Task: estimate the DFT (PBE) result for AgBiCrMoO8 (I-4).
Answer: formation energy -1.55 eV per atom

Task: estimate the DFT (PBE) result for TaVO$_5$ (#11) (remark: doubtful: it includes the strain energy of another functional's geometry).
Answer: formation energy -2.55 eV per atom

Task: estimate the DFT (PBEsol) result for a neutral In antisite on the Al site (site 1 of 2) in In$_2$GaAl$_2$N$_5$ (#160) (30 atoms per supercell, pure elements as reference).
Answer: formation energy 2.69 eV

Task: estimate the DFT (LDA) result for Sb replacing Se in WSeTe (#186) (site fraction 1/8) (remark: doubtful: it includes the strain energy of another functional's geometry).
Answer: substitution energy 1.97 eV

Q: What does DFT (PBE) give for the neutral Li vacancy in LiAg$_2$Al (#225) (32 atoms per supercell, pure elements as reference)?
A: The formation energy is 1.32 eV.

Q: What does DFT (LDA) give for the (0001) surface of Co$_3$Si (#194) (t$_{film}$ = 3.9 Å)?
A: The calculated band gap is 0.00 eV.
In experiments on bulk Co3Si (phase not stated), the band gap is 0 eV (metallic, no gap).

Task: estimate the DFT (PBEsol) result for the (001) surface of rock-salt YAs (t$_{film}$ = 23.0 Å).
Answer: surface energy 0.77 J/m²

Q: What does DFT (r2SCAN) give for a neutral As antisite on the Ga site (site 5 of 5) in ordered Ga$_{0.875}$Al$_{0.125}$As (#6) (32 atoms per supercell, pure elements as reference)?
A: The formation energy is 2.37 eV.